Within HSE06 on r2SCAN geometries, an O atom (bonded to 1 In and 2 Ga at 1.85 to 2.23 Å) in In-Ga-O in the amorphous phase (In:Ga at. ratio 1:2) (non-defective cell, melt-quench realization 2) (remark: such values missed their lab check; a learned potential made the glass) is found to have a quadrupole coupling C_Q of ¹⁷O of 6.63 MHz.
Within HSE06 ΔSCF on r2SCAN geometries, a Ga atom (neighbours O at 1.83, 1.86, 1.88 and 1.95 Å; nearest metal Ga at 3.00 Å; 1.92 Å from the defect) at an O vacancy (charge +2; the missing O was bonded to 4 Ga; nearest metals Ga at 1.9 Å, Ga at 2.1 Å, Ga at 2.4 Å, Ga at 2.6 Å and Ga at 3.1 Å) in a-Ga$_2$O$_3$ (remark: not checked against measurements; a learned potential made the glass; without the cell's charged background, about 0.2 eV higher per unit of positive charge) is found to have a core-level Ga 2p binding-energy shift (relative to its element's mean in the defect-free film) of 0.44 eV.
the gas-phase dissociative electron attachment e⁻ + GeF3I → GeF3⁻ + I was studied in ωB97M-V//ωB97X-D3(BJ) (remark: not checked against measurements), where its thermochemical threshold energy at 0 K equals -1.19 eV.
a two-atom system of uncharged Mn and Tl in free space (collision: head-on, energy: CM frame, electronic state: lowest found) was studied in scalar-relativistic LDA (remark: not checked against measurements), where its distance of closest approach (at 300 eV) equals 0.884 Å, its distance of closest approach (at 1000 eV) equals 0.655 Å and its distance of closest approach (at 3000 eV) equals 0.4744 Å.
F-doped β-Ga$_2$O$_3$ (C2/m, 1.67% of O sites substituted, 9.5×10²⁰ cm⁻³) (charge-neutral periodic doping, site bonded to 3 gallium atoms (1 tetrahedral), cell fixed to the undoped r2SCAN lattice, dopant site symmetry m, no spin-orbit interaction) was studied in LAK on r2SCAN geometries (remark: not checked against measurements; another form is close in energy, and other methods may prefer it), where its shift of the valence band edge on doping (aligned at the host's cores) equals -0.025 eV, its spectral weight kept by the valence band edge equals 95 %, its share of the valence band edge on F equals 0.1 %, its shift of the conduction band edge on doping (aligned at the host's cores) equals -0.085 eV, its spectral weight kept by the conduction band edge equals 99 % and its share of the conduction band edge on F equals 0.5 %.
Within one-shot HSE06 on r2SCAN+rVV10 orbitals and geometries, a freestanding (001)-oriented Hf$_{0.5}$Zr$_{0.5}$O$_2$ thin film 6 cation layers thick, cut from the ferroelectric orthorhombic Pca2_1 phase (c-axis polarization, Hf and Zr occupying alternate planes, 1×2 lateral cell, adsorbed OH⁻ on the positive face and H⁺ on the negative face, each at a coverage of 3 per 53 Å²) (remark: not checked against measurements; sensitive to the arrangement of H; the k-mesh can miss a band edge) is found to have an electron affinity (from the bulk band edge, polarization's positive face) of 2.29 eV and an electron affinity (from the bulk band edge, polarization's negative face) of 1.63 eV.
Within PBE0-D3(BJ) on r2SCAN+rVV10 geometries, one H2O molecule in hydrogenated amorphous silicon nitride (SiN:H) with 20% H (modelled as Si44N62H26) (remark: not checked against measurements; the glass is a bond-switching model; for the intact gas, which may also react with the glass) is found to have a solution energy at the lowest site (from the free gas, negative if bound, median over 5 cells) of -0.66 eV.
Within ωB97M-V//ωB97X-D3(BJ), the gas-phase dissociative ionization e⁻ + c-C3F6O → C3F5O⁺ (SMILES FC(F)(F)[C]1OC1(F)F) (rearranged) + F + 2 e⁻ (parent molecule: hexafluoropropylene oxide) is found to have a thermochemical threshold energy at 0 K of 13.40 eV.
Within r2SCAN+rVV10//rev-vdW-DF2, TaF5 adsorbed on N-terminated ε-TaN(10-11) (remark: the same calculation in rev-vdW-DF2 missed its lab check on binding energies; some starts fell apart, so it may be short-lived) is found to have a harmonic free energy of adsorption at 10 Pa (200 °C) of -2.49 eV, a harmonic free energy of adsorption at 10 Pa (300 °C) of -2.20 eV and a harmonic free energy of adsorption at 10 Pa (400 °C) of -1.92 eV.
Ge$_{Si}$-Ge$_{Si}$ in α-quartz silica (charge -1, spin 1/2, about C1 symmetry, nucleus: O with 1 Si at 1.59 Å and 1 Ge at 1.85 Å, 1.85 Å from the atom with the most spin) was studied in HSE (remark: this charge is never the stable one), where its isotropic ¹⁷O hyperfine coupling a equals -131 MHz, its axial ¹⁷O hyperfine coupling b (A∥ = a + 2b) equals -25.1 MHz, its quadrupole coupling eQVzz/h of ¹⁷O equals -4.64 MHz, its field-gradient asymmetry η equals 0.73, its net spin on the atom (in its Voronoi cell) equals 0.158 electrons and its net s spin on the atom (in its PAW sphere) equals 0.015 electrons.
Within LDA, wurtzite AlN with B on 8.33% of the cation sites ((0001) film at +1% biaxial strain, one quasi-random Al44B4N48 cell) (remark: the same calculation in r2SCAN+rVV10 missed its lab check) is found to have an electromechanical coupling kt² of 9.4 %.
the reaction Co(tmeda)Cl* → Co(tmeda)* + Cl* on Co/Si-terminated CoSi(100) (tmeda: tetramethylethylenediamine) was studied in optB88-vdW//rev-vdW-DF2 (remark: this method puts whole depositions too far uphill), where its reaction energy (each species adsorbed separately) equals 0.53 eV.
A surface N atom (bonded to 2 H and Si, and to Hf of the adsorbate; 0.1 Å above the adsorbate-free surface's top heavy atom) beside the adsorbed product of the step N-H* + HfCl4 → N-HfCl3* + HCl on Si(100)-(2×1) with every dimer capped by one NH$_2$ and one H, the NH$_2$ groups aligned on one side of the row (adsorption density 0.85 nm⁻²) was studied in r2SCAN on r2SCAN+rVV10 geometries (remark: the product may have lower forms), where its Bader charge of N (ground state) equals -1.62 e and its Bader charge of N (with the core hole, counting its charge) equals -1.46 e.
A Zn atom (bonded to 4 O; to 5 O without the defect; 2.35 Å from the defect) at an O vacancy (charge 0; the missing O was bonded to 1 In, 1 Ga and 2 Zn; nearest metals Ga at 1.7 Å, Zn at 1.7 Å, In at 1.8 Å, Zn at 2.3 Å and In at 3.4 Å) in a-InGaZnO (In:Ga:Zn = 1:1:2) was studied in HSE06 on r2SCAN geometries (remark: such values missed their lab check; a learned potential made the glass), where its quadrupole coupling C_Q of ⁶⁷Zn equals 28.4 MHz.
Within r²SCAN, an O atom (bonded to 3 Ga at 1.89 to 2.03 Å) in Ga-Zn-O in the amorphous phase (Ga:Zn at. ratio 1:1) (non-defective cell, melt-quench realization 1) (remark: such values missed their lab check; a learned potential made the glass) is found to have a quadrupole coupling C_Q of ¹⁷O of 6.10 MHz and a field-gradient asymmetry η of 0.82.
Within RPBE//rev-vdW-DF2, MoOCl adsorbed on Mo/N-terminated β-Mo2N(001) (remark: the same calculation in rev-vdW-DF2 missed its lab check on binding energies) is found to have a harmonic free energy of adsorption at 10 Pa (200 °C) of -2.93 eV, a harmonic free energy of adsorption at 10 Pa (300 °C) of -2.63 eV and a harmonic free energy of adsorption at 10 Pa (400 °C) of -2.33 eV.
Within detailed balance with unit sticking on r2SCAN+rVV10//rev-vdW-DF2, BH$_3$ on the (111) surface of rhodium (remark: the same calculation in rev-vdW-DF2 missed its lab check on binding energies; the slab's lower magnetic state isn't used) is found to have a log10 of the desorption rate constant in s⁻¹ (200 °C) of -15.9, a log10 of the desorption rate constant in s⁻¹ (300 °C) of -10.2 and a log10 of the desorption rate constant in s⁻¹ (400 °C) of -6.3.
Within transition-state theory on ωB97M-V//r2SCAN+rVV10 with a CCSD(T) cluster correction, the reaction GeH2(g) + H* → GeH3* (insertion in a surface bond) at a surface Ge atom on H-covered Ge(111) (1.25 nm² cell) (remark: not checked against measurements; a barrierless path may exist) is found to have a log10 of the rate constant of crossing the barrier in s⁻¹ (from the adsorbed state, 300 °C) of 12.1.
The reaction Zr(CF3COO)* + 3 F* → Zr vacancy + ZrF3(CF3COO)(g) at a top Zr atom (originally bonded to 6 F) on (100)-oriented β-ZrF$_4$ surface (1.54 nm² surface cell) was studied in HSE06-D3(BJ)//r2SCAN+rVV10 (remark: not checked against measurements), where its desorption energy of the etch product equals 3.75 eV.
the gas-phase dissociative ionization e⁻ + ClNO → NCl⁺ + O + 2 e⁻ was studied in CCSD(T)//ωB97X-D3(BJ) (remark: not checked against measurements), where its thermochemical threshold energy at 0 K equals 16.03 eV.
In–O bond cleavage in In(OH)$_2$(H$_2$O)-OIn(OH)$_2$(H$_2$O) (a cluster model of In$_2$O$_3$) by H$_2$O$_2$ in aqueous solution with the reagent's O–O bond left intact (3 extra explicit H2O, [etchant] = 1 M, incoming ligand coordinates to the metal first) was studied in PBE0-D3(BJ)/SMD//B3LYP-D4 (remark: this method missed its lab check; includes the metal's uptake of water; the metal may hold too few waters; forms with a further bridge, which can be much lower, were left out), where its Gibbs energy of the reactant complex relative to the separated reactants (25 °C) equals -33.8 kJ/mol, its Gibbs energy of the first transition state relative to the separated reactants (In-O forms, 25 °C) equals -15.9 kJ/mol, its Gibbs energy of the first intermediate relative to the separated reactants (with the bond whole and a new group other than water on the metal, 25 °C) equals -24.5 kJ/mol, its Gibbs energy of the second transition state relative to the separated reactants (2 H transfers, 25 °C) equals -22.2 kJ/mol, its Gibbs energy of the second intermediate relative to the separated reactants (with the bond whole and a new group other than water on the metal, 25 °C) equals -31.0 kJ/mol and its Gibbs energy of the third transition state relative to the separated reactants (In-O breaks, 25 °C) equals 3.4 kJ/mol.
Within r2SCAN + Boltzmann transport, Si-terminated fluorite NiSi2(111) with one adsorbed Si atom per cell (cut leaving the top layer 0.78 Å over a (Ni) layer, lateral cell area 151 Å²) (remark: this method missed its lab check on pure metals) is found to have a diffuseness 1 - p of electron scattering (share of drift momentum lost, 0 if specular) of 0.662, an added resistivity times thickness per surface of a thick film of 20.08 μΩ cm nm, a diffuse-scattering cross-section per defect of 25.2 Å² and a rise in resistivity times thickness over the clean surface's, scaled to one defect per nm² of 7.63 μΩ cm nm.
An O atom (bonded to C, and to 2 Mo of the surface) of intact adsorbed CF3COOH on Mo(110), with half a layer of O in threefold hollows (2×1) (coverage 0.89 per nm²) was studied in PBEsol ΔSCF on r2SCAN+rVV10 geometries (remark: not checked against measurements; at best metastable, as a reacted form is lower), where its core-level O 1s binding-energy shift (relative to O bonded to C in gaseous CF3COOH, after adding the adsorbate-free surface's work function) equals -1.38 eV.
Within DD-PBE0 on HSE06 geometries, N$_{O}$-N$_{O}$ in B4 zinc oxide (charge +1, spin 1/2, about C1 symmetry, nucleus: O with 4 Zn at 1.92 to 1.98 Å, 3.82 Å from the atom with the most spin) (remark: this charge is never the stable one) is found to have an isotropic ¹⁷O hyperfine coupling a of -15.6 MHz, an axial ¹⁷O hyperfine coupling b (A∥ = a + 2b) of -2.69 MHz and a net spin on the atom (in its Voronoi cell) of 0.017 electrons.
In-doped wurtzite GaN with In on 33.3% of cation sites ((0001) monodomain film, in-plane biaxial strain 0%, a single quasi-random Ga$_{32}$In$_{16}$N$_{48}$ configuration) was studied in GGA-PBEsol (remark: not checked against measurements), where its elastic constant C11 equals 288 GPa, its elastic constant C12 equals 119 GPa, its elastic constant C13 equals 94 GPa, its elastic constant C33 equals 313 GPa and its elastic constant C44 equals 73 GPa.
Within r²SCAN, an In atom (bonded to 6 O; 3.46 Å from the defect) at an O vacancy holding one H (charge +1; as H on metal; the missing O was bonded to 1 Ga and 3 Zn; nearest metals Zn at 1.7 Å, Zn at 1.9 Å, Zn at 2.1 Å, Ga at 2.7 Å and In at 3.5 Å) in amorphous In-Ga-Zn oxide (In:Ga:Zn = 1:2:1) (remark: not checked against measurements; a learned potential made the glass; without the cell's charged background, about 0.2 eV higher per unit of positive charge; with the core hole its sign may differ) is found to have an initial-state In 1s binding-energy shift (relative to its element's mean in the defect-free film) of -0.47 eV and an initial-state In 1s binding-energy shift (relative to the same atom without the defect) of 0.05 eV.
Within LC-ωPBE-D3(BJ)/SMD//B3LYP-D4, the aqueous cleavage of the Si-N bond of Si(OPO(OH)2)(OH)2-NHSiH3 (a cluster model of nitride in phosphoric acid) by water (helped by H3PO4) (with 3 extra explicit water molecules and 1 M etchant, via an associative route) (remark: this method missed its lab check; in ωB97M-V/SMD it lies below a neighboring minimum, so is no barrier from that side) is found to have a Gibbs energy of the second transition state relative to the separated reactants (H transfer, 25 °C) of -13.6 kJ/mol.
Within ωB97X-D3(BJ), the transition state of the gas-phase reaction HfCpCl3 + cyclo[NHSiH2NHSiH2] → Hf(cyclo[NSiH2NHSiH2])Cl3 + CpH (singlet path; second reactant: a molecular model of a silazane ring of two Si; surface modeled: silicon nitride) is found to have a H-C distance (forming bond) of 1.33 Å and a H-C Mayer bond order (forming bond) of 0.57.
The reaction [C2H3O2]* + Ru(C6H6)(chd) → [C2H3O2]Ru(C6H6)* + chd (Ru(C6H6)(chd) = (benzene)(1,3-cyclohexadiene)ruthenium) at a full inhibitor layer of acetic acid (bound by AcOH → C2H3O2* + ½ H2; 5.6 per nm²) on bare (100) face of TiN (1.78 nm² supercell, gas pressure 10 Pa) was studied in transition-state theory on optB88-vdW//r2SCAN+rVV10 (remark: not checked against measurements; a higher saddle may lie on the way; a spectator ligand has slipped on or left its metal; from a constrained structure, not a true saddle; the constraint may raise the top; with estimated vibrations), where its log10 of the net rate per site in s⁻¹, ignoring competing reactions (150 °C) equals -45.3, its log10 of the net rate per site in s⁻¹, ignoring competing reactions (250 °C) equals -36.9 and its log10 of the net rate per site in s⁻¹, ignoring competing reactions (350 °C) equals -31.1.
Within rev-vdW-DF2, SiHCl$_2$* → SiCl$_2$* + H* on the Si-terminated TaSi$_2$(10$\bar{1}$2) surface (remark: this method missed its lab check) is found to have an activation barrier from the adsorbed reactant of 0.20 eV.
Within transition-state theory on optB88-vdW//r2SCAN+rVV10, HfCl4 adsorbed on a full inhibitor layer of (dimethylamino)trimethylsilane (bound by SiMe3(NMe2) + H* → SiC3H9* + C2H7N; 2.5 per nm²), less one molecule per cell, on amorphous Si$_2$N$_2$O (1.7 NH$_2$/nm², 3.4 OH/nm², 3.4 NH/nm²) (1.18 nm² supercell) (remark: not checked against measurements; one patch of a glass that a learned potential made; the slab has a lower form; with estimated vibrations) is found to have a Arrhenius activation energy of molecular desorption (250 °C) of 1.05 eV, a log10 of the rate constant of molecular desorption in s⁻¹ (150 °C) of 5.9, a log10 of the rate constant of molecular desorption in s⁻¹ (250 °C) of 8.3 and a log10 of the rate constant of molecular desorption in s⁻¹ (350 °C) of 9.9.
Al-to-Ti transfer of CH3CH(CH2)CH3 on Al-terminated Al3Ti(110) (Al(CH3CH(CH2)CH3)3I* + TiI3* → Al(CH3CH(CH2)CH3)2I* + Ti(CH3CH(CH2)CH3)I3*) was studied in harmonic transition-state theory on optB88-vdW//rev-vdW-DF2 (remark: the same calculation in rev-vdW-DF2 missed its lab check on barriers; only an estimate, as no saddle converged), where its log10 of the forward rate constant in s⁻¹ (200 °C, per site at unit coverages) equals 0.1, its log10 of the forward rate constant in s⁻¹ (300 °C, per site at unit coverages) equals 2.0, its log10 of the forward rate constant in s⁻¹ (400 °C, per site at unit coverages) equals 3.4 and its log10 of the backward rate constant in s⁻¹ (300 °C, per site at unit coverages) equals 2.5.